Simulation summary

N/TiC(100) (single adatom, bare surface) / r²SCAN+rVV10 / shortest distance to an C atom at the transition state of the lowest-barrier hop 1.49 Å / height above the topmost atom of the clean surface at the saddle point of the lowest-barrier hop 0.96 Å / Bader charge at the saddle point for the most favorable hop -0.98 e / magnitude of the adatom's Hirshfeld spin moment at the transition state of the lowest-barrier hop 0.00 μB